DFT results

With r2SCAN, we obtain for Ta4CuNa3O12 [R3] an elastic shear modulus of 86 GPa and a Young's modulus of elasticity of 219 GPa.
Calculations on Ti4Tc2O [Fd-3m] with r2SCAN yield an elastic shear modulus of 88 GPa and a Young's modulus of elasticity of 230 GPa.
Calculations on CuBa2O3 [Immm] with r2SCAN+U yield an elastic shear modulus of 41 GPa and a Young's modulus of elasticity of 107 GPa.
Calculations on CdZnOS [Pca21] with r2SCAN yield an elastic shear modulus of 26 GPa and a Young's modulus of elasticity of 71 GPa.
Calculations on CoTa8Si3 [P422] with PBEsol yield an elastic shear modulus of 127 GPa and a Young's modulus of elasticity of 323 GPa.
With r2SCAN, we obtain for Ge2Si2O7 [P21] an elastic shear modulus of 34 GPa and a Young's modulus of elasticity of 57 GPa.
Calculations on Y2O4 [P3_121] with r2SCAN yield an elastic shear modulus of 61 GPa and a Young's modulus of elasticity of 162 GPa.
With r2SCAN, we obtain for Co2YB2 [I4/mmm] an elastic shear modulus of 114 GPa and a Young's modulus of elasticity of 275 GPa.
Calculations on TiCrB3 [Cmcm] with r2SCAN yield an elastic shear modulus of 227 GPa and a Young's modulus of elasticity of 497 GPa.
Calculations on Ga4PbO8 [C2/m] with r2SCAN+rVV10 yield an elastic shear modulus of 63 GPa and a Young's modulus of elasticity of 167 GPa.
Experiment gives ZrC (Fm-3m) a shear modulus of 173 GPa (298 K) and a Young's modulus of 390 GPa (cubic, 300 to 700 K). Calculations on rocksalt zirconium monocarbide [Fm-3m] with r2SCAN yield an elastic shear modulus of 172 GPa and a Young's modulus of elasticity of 413 GPa.
Experimentally, NiCo (fcc, Fm-3m) has a shear modulus of 69.6 GPa and a Young's modulus of 183.4 GPa (tensile test). With r2SCAN, we obtain for NiCo [Pbcm] an elastic shear modulus of 97 GPa and a Young's modulus of elasticity of 254 GPa.